Simulation summary

At the r²SCAN level, RbNaCdSe2 in I-4m2 shows an electron band mass of 0.21 mₑ.